{"formula": "OsPtSb₆", "sg": "C2/m", "case": "H in an interstitial position (Hᵢ)", "xc": "the study of a defect (r²SCAN+rVV10, against HSE06's band edges)", "defect formation energy E_f (E_F at midgap, most favorable chemical potentials) [eV]": 0.87}
{"formula": "LaP₅ (lanthanum pentaphosphide)", "sg": "P2₁/m", "case": "(011) surface plane", "xc": "DFT-r2SCAN", "remark": "perhaps lowered by a distortion", "surface energy γ [J m-2]": 0.7}
{"formula": "SiSe₂ (silicon diselenide)", "sg": "P2₁/c", "case": "Bi on the Se site (Bi_{Se})", "xc": "the study of a defect (r²SCAN+rVV10, along one configuration coordinate)", "FWHM of the defect emission band at room temperature [eV]": 0.27, "HR factor of the defect": 4.9}
{"formula": "BaCd₁₅Be₈O₂₄", "sg": "P1", "xc": "r²SCANh", "heat of formation [eV atom⁻¹]": -1.8}
{"formula": "NiGeSb", "sg": "P21/c", "xc": "r²SCAN+rVV10", "average energy of a set of vacancies [eV]": 1.81}
{"formula": "ordered Ta₀.₅Nb₀.₅", "sg": "Cmmm", "xc": "r²SCAN+rVV10", "bulk modulus B_0 [GPa]": 193}
{"formula": "Bi₂O₂(SO₄)", "sg": "C2/c", "xc": "HSE06 with spin-orbit coupling", "theoretical E_g [eV]": 3.4}
{"formula": "h-ScRuSi", "xc": "r²SCAN+rVV10", "modulus of rigidity (G) [GPa]": 111, "elastic modulus (E) [GPa]": 274}
{"formula": "alpha-germanium telluride", "sg": "R3m", "xc": "DFT-HSE06", "theoretical E_g [eV]": 0.8, "measured": "optical gap 0.8 eV (crystalline, approximate absorption edge, probably Burstein-shifted above the true gap)"}
{"formula": "pyrochlore erbium pyrogermanate", "xc": "a fit to the RPA's screening (on r²SCAN's bands)", "screening wavenumber [Å⁻¹]": 1.47}
{"formula": "Pt₃Tl₂", "sg": "P6₃/mmc", "xc": "DFT-r2SCAN", "bulk modulus B_0 [GPa]": 129}
{"formula": "Zn₂HfO₄(100) slab", "sg": "P4₁22", "xc": "DFT-r2SCAN", "ionization potential [eV]": 6.2}
{"formula": "LaNiCuSn2", "sg": "P4/nmm", "case": "(112) surface, no spin", "xc": "DFT-r2SCAN", "work function φ [eV]": 4.0}
{"formula": "CaAs₂P(101̄) slab", "sg": "P1̄", "xc": "DFT-r2SCAN", "surface energy γ [J m-2]": 0.7}
{"formula": "CaGeN", "sg": "P4/nmm", "xc": "DFT-r2SCAN", "heat of formation [eV atom⁻¹]": -0.8}
{"formula": "K₂MgHfO₄", "sg": "P2/m", "case": "neutral O vacancy (V_{O}), O-rich", "xc": "DFT-r2SCAN", "defect formation enthalpy ΔH_f [eV]": 7.0}